We ran LAK on r2SCAN geometries on an O atom (bonded to 1 In and 2 Ga; 2.34 Å from the defect) at an O vacancy holding one H (charge -1; as H on metal; the missing O was bonded to 2 In and 2 Ga; nearest metals In at 1.6 Å, In at 2.1 Å, Ga at 2.2 Å, Ga at 2.3 Å and Zn at 3.4 Å) in amorphous In-Ga-Zn oxide (In:Ga:Zn = 2:3:1) (remark: such values missed their lab check; a learned potential made the glass; metals trap two of the electrons, and in HSE06 such forms are almost never as stable as charge +1) and found that its quadrupole coupling C_Q of ¹⁷O is 4.68 MHz.
When an O atom (bonded to 4 In at 2.14 to 2.48 Å) in In2O3 in the amorphous phase (defect-free, quenched sample 7) is calculated with HSE06 on r2SCAN geometries (remark: such values missed their lab check; a learned potential made the glass), the quadrupole coupling C_Q of ¹⁷O is 5.68 MHz.
When an O atom (bonded to 1 In, 1 Ga and 1 Zn; 3.41 Å from the defect) at interstitial H (charge -1; as a hydroxyl; nearest metals Zn at 2.4 Å, Ga at 2.5 Å, In at 2.6 Å, Zn at 2.7 Å and Zn at 2.7 Å) in amorphous indium gallium zinc oxide with an atomic ratio of In:Ga:Zn = 1:4:1 is calculated with HSE06 on r2SCAN geometries (remark: such values missed their lab check; a learned potential made the glass; it may ionize in a larger cell; metals trap two of the electrons, and in HSE06 such forms are almost never as stable as charge +1), the quadrupole coupling C_Q of ¹⁷O is 5.01 MHz.
When an O atom (bonded to 1 In, 1 Ga and 1 Zn; 3.50 Å from the defect) at an O vacancy (charge +2; the missing O was bonded to 1 In and 2 Ga; nearest metals Ga at 1.9 Å, Ga at 2.1 Å, In at 2.1 Å, In at 3.3 Å and Ga at 3.5 Å) in amorphous indium gallium zinc oxide with an atomic ratio of In:Ga:Zn = 3:2:1 is calculated with LAK on r2SCAN geometries (remark: such values missed their lab check; a learned potential made the glass; includes a lasting rearrangement of the glass), the quadrupole coupling C_Q of ¹⁷O is 4.10 MHz.
We ran HSE06 on r2SCAN geometries on an O atom (bonded to 4 Ga; 2.79 Å from the defect) at an O vacancy holding one H (charge +1; as H on metal; the missing O was bonded to 2 Ga and 1 Zn; nearest metals Ga at 1.7 Å, Zn at 3.0 Å, Ga at 3.0 Å, Ga at 3.2 Å and Ga at 3.5 Å) in amorphous gallium zinc oxide with an atomic Ga:Zn ratio of 2:1 (remark: such values missed their lab check; a learned potential made the glass; includes a lasting rearrangement of the glass) and found that its quadrupole coupling C_Q of ¹⁷O is 3.50 MHz.
We ran LAK on r2SCAN geometries on an O atom (bonded to 3 Ga; 2.29 Å from the defect) at an O vacancy (charge 0; the missing O was bonded to 3 Ga; nearest metals Ga at 1.4 Å, Ga at 1.7 Å, Ga at 2.8 Å, Ga at 3.1 Å and Ga at 3.3 Å) in amorphous indium gallium oxide with an atomic In:Ga ratio of 1:5 (remark: such values missed their lab check; a learned potential made the glass; includes a lasting rearrangement of the glass) and found that its quadrupole coupling C_Q of ¹⁷O is 4.25 MHz.
When an O atom (bonded to 1 Ga and 3 Zn at 1.88 to 2.10 Å) in amorphous gallium zinc oxide with an atomic Ga:Zn ratio of 1:2 (defect-free, quenched sample 7) is calculated with r2SCAN (remark: such values missed their lab check; a learned potential made the glass), the quadrupole coupling C_Q of ¹⁷O is -2.32 MHz and the field-gradient asymmetry η is 0.86.
When an O atom (bonded to 4 In; 3.51 Å from the defect) at an O vacancy holding one H (charge -1; as H on metal; the missing O was bonded to 2 In and 2 Ga; nearest metals In at 1.9 Å, Ga at 2.1 Å, In at 2.2 Å, Ga at 2.3 Å and Ga at 3.4 Å) in amorphous In-Ga oxide (In:Ga = 2:1) is calculated with r2SCAN (remark: such values missed their lab check; a learned potential made the glass; it may ionize in a larger cell; metals trap two of the electrons, and in HSE06 such forms are almost never as stable as charge +1; includes a lasting rearrangement of the glass), the quadrupole coupling C_Q of ¹⁷O is 4.17 MHz and the field-gradient asymmetry η is 0.46.
We ran LAK on r2SCAN geometries on an O atom (bonded to 4 In; to 3 In without the defect; 2.78 Å from the defect) at an O vacancy (charge +2; the missing O was bonded to 4 In; nearest metals In at 2.4 Å, In at 2.4 Å, In at 2.6 Å, In at 2.7 Å and In at 3.6 Å) in amorphous indium zinc oxide with an atomic In:Zn ratio of 5:1 (remark: such values missed their lab check; a learned potential made the glass; the sign means little, as η is near 1) and found that its quadrupole coupling C_Q of ¹⁷O is -3.99 MHz.
We ran LAK on r2SCAN geometries on an O atom (bonded to 3 Ga; 3.82 Å from the defect) at interstitial H (charge +1; as a hydroxyl; nearest metals Zn at 2.2 Å, Ga at 2.3 Å, Zn at 2.4 Å, Zn at 2.6 Å and Ga at 2.6 Å) in amorphous Ga-Zn oxide (Ga:Zn = 1:1) (remark: such values missed their lab check; a learned potential made the glass) and found that its quadrupole coupling C_Q of ¹⁷O is 5.56 MHz.
We ran HSE06 on r2SCAN geometries on an O atom (bonded to 3 In and 1 Zn; 3.36 Å from the defect) at an O vacancy with one H 2.2 Å away (charge -1; as H on metal; the missing O was bonded to 2 In and 1 Zn; the metals nearest to the vacant site are Zn at 1.7 Å, In at 2.0 Å, In at 2.4 Å, Zn at 2.9 Å and Ga at 3.5 Å) in amorphous indium gallium zinc oxide with an atomic ratio of In:Ga:Zn = 2:1:2 (remark: such values missed their lab check; a learned potential made the glass; metals trap two of the electrons, and in HSE06 such forms are almost never as stable as charge +1) and found that its quadrupole coupling C_Q of ¹⁷O is 2.59 MHz.
We ran HSE06 on r2SCAN geometries on an O atom (bonded to 2 In and 2 Zn; 3.20 Å from the defect) at two interstitial H from a split H2 (charge 0; as one H on metal and a hydroxyl; the metals nearest to either H are Zn at 1.8 Å, In at 2.0 Å, Zn at 2.5 Å, In at 2.6 Å and In at 2.6 Å) in amorphous indium zinc oxide with an atomic In:Zn ratio of 2:1 (remark: such values missed their lab check; a learned potential made the glass) and found that its quadrupole coupling C_Q of ¹⁷O is 1.92 MHz.
When an O atom (bonded to 2 Ga and 1 Zn at 1.82 to 2.09 Å) in amorphous gallium zinc oxide with an atomic Ga:Zn ratio of 5:1 (defect-free, quenched sample 6) is calculated with HSE06 on r2SCAN geometries (remark: such values missed their lab check; a learned potential made the glass), the quadrupole coupling C_Q of ¹⁷O is 6.00 MHz.
We ran HSE06 on r2SCAN geometries on an O atom (bonded to 2 In and 1 Ga; 2.55 Å from the defect) at interstitial H (charge -1; as H on metal; nearest metals Ga at 1.6 Å, In at 2.0 Å, In at 3.1 Å, In at 3.3 Å and In at 3.4 Å) in amorphous indium gallium zinc oxide with an atomic ratio of In:Ga:Zn = 4:1:1 (remark: such values missed their lab check; a learned potential made the glass; usually not the lowest form at this charge; includes a lasting rearrangement of the glass) and found that its quadrupole coupling C_Q of ¹⁷O is 5.18 MHz.
We ran r2SCAN on an O atom (bonded to 3 In and 1 Zn at 2.02 to 2.32 Å) in amorphous indium gallium zinc oxide with an atomic ratio of In:Ga:Zn = 5:1:6 (defect-free, quenched sample 7) (remark: such values missed their lab check; a learned potential made the glass) and found that its quadrupole coupling C_Q of ¹⁷O is 3.09 MHz and its field-gradient asymmetry η is 0.15.
We ran r2SCAN on an O atom (bonded to 1 In, 1 Ga and 2 Zn at 1.96 to 2.20 Å) in amorphous indium gallium zinc oxide with an atomic ratio of In:Ga:Zn = 1:2:1 (defect-free, quenched sample 8) (remark: such values missed their lab check; a learned potential made the glass; the sign means little, as η is near 1) and found that its quadrupole coupling C_Q of ¹⁷O is 2.37 MHz and its field-gradient asymmetry η is 0.98.